Simulation summary

r2SCAN+U run on monoclinic BaCoNbO5 (C2/c, No. 15) finished: atomic volume = 14.4 Å³/atom
DFT-r2SCAN run on rhombohedral CaPd2Sb (R-3m, No. 166) finished: imaginary part of the interband dielectric function at 3 eV = 5.6, imaginary part of the interband dielectric function at 5 eV = 6.3
DFT-r2SCAN run on tetragonal La2PtZn7 (P-4m2, No. 115) finished: imaginary part of the interband dielectric function at 0.5 eV = 111, imaginary part of the interband dielectric function at 0.75 eV = 54, imaginary part of the interband dielectric function at 1 eV = 36, imaginary part of the interband dielectric function at 1.25 eV = 28, imaginary part of the interband dielectric function at 1.5 eV = 23, imaginary part of the interband dielectric function at 2 eV = 14
r2SCAN+rVV10 run on monoclinic RhAsS4 (C2/m, No. 12) finished: energy above the convex hull = 28 meV atom⁻¹, cohesive energy per atom = 3.90 eV atom⁻¹, density = 4.40 g/cm3